First-principles data

Formula, System, Theory, Remark, Result
O interstitial near the amorphous HfO2/amorphous In3GaZn2O8 interface, "4.3 Å deep in amorphous In3GaZn2O8 measured from interface 2, +2 state with 1 In and 2 O neighbours, -2 state with 3 In and 1 Zn neighbours", HSE, one site in one model; a metastable level; the glass itself may hold the carrier; its depth differs with its charge; this method missed its lab check, (+1/0) charge transition level above the VBM of amorphous In3GaZn2O8 0.32 eV; (+1/0) charge transition level below the CBM of amorphous In3GaZn2O8 1.95 eV; (+1/0) charge transition level above the VBM of amorphous HfO2 0.45 eV; (+1/0) charge transition level below the CBM of amorphous HfO2 5.10 eV
interstitial O near the interface of amorphous Al2O3 on amorphous In3GaZn2O8, "2.7 Å into the amorphous In3GaZn2O8 from interface 1, bonded to 1 In + 1 O + 1 Zn at charge +1, bonded to 2 Ga + 1 In at charge -2", TASK, one site in one model; a metastable level in HSE06; the glass itself may hold the carrier; the defect moves or rebonds away from this site; not converged with the cell's size; the same calculation in HSE06 missed its lab check, (0/-1) charge transition level above the VBM of amorphous In3GaZn2O8 0.73 eV